Computed values

trigonal titania (P3121); GGA-PBEsol; lowest q = 0 optical phonon frequency ν_opt (minus sign if imaginary) 15.58 cm⁻¹
orthorhombic CuTi (Cmcm); PET-MAD-S 1.6 (machine-learned potential) (remark: doubtful: it relaxed to a cell whose proportions differ from the given one's by over 8%); lowest q = 0 optical phonon frequency ν_opt (minus sign if imaginary) 107.2 cm⁻¹
monoclinic MgCu3O4 (Pm); PET-OMat-S (machine-learned potential); lowest q = 0 optical phonon frequency ν_opt (minus sign if imaginary) 58.33 cm⁻¹
InScN2 (P3m1); DFT-LDA; lowest q = 0 optical phonon frequency ν_opt (minus sign if imaginary) 123.4 cm⁻¹; mean high-frequency relative permittivity 6.807; long-wavelength index of refraction (isotropic average) 2.609
monoclinic ScGa2In3N6 (Cm); PET-MAD-S 1.6 (machine-learned potential); lowest q = 0 optical phonon frequency ν_opt (minus sign if imaginary) 91.51 cm⁻¹
cubic niobium(IV) carbide, ε_biax = -2.4% in the (001) plane; MEAM (force field); lowest q = 0 optical phonon frequency ν_opt (minus sign if imaginary) 476.5 cm⁻¹
hexagonal YAlN2 (P-6m2); DFT-LDA; lowest q = 0 optical phonon frequency ν_opt (minus sign if imaginary) -362.2 cm⁻¹
orthorhombic WMoSe4 (Pmmn), uniaxial [001] strain of -4.5%, laterally clamped; PBE+D3(BJ); lowest q = 0 optical phonon frequency ν_opt (minus sign if imaginary) 30.27 cm⁻¹
rhombohedral MgZn4Se3Te2 (R3m); PET-OMat-S (machine-learned potential); lowest q = 0 optical phonon frequency ν_opt (minus sign if imaginary) 27.28 cm⁻¹
SnSb2O6 (R3); PBE+D3(BJ); lowest q = 0 optical phonon frequency ν_opt (minus sign if imaginary) 99.44 cm⁻¹
rhombohedral AgScS2 (R3m); r²SCAN; lowest q = 0 optical phonon frequency ν_opt (minus sign if imaginary) 37.53 cm⁻¹
Pt2PdRuSi4 (Pm); PET-OMat-S (machine-learned potential); lowest q = 0 optical phonon frequency ν_opt (minus sign if imaginary) 71.08 cm⁻¹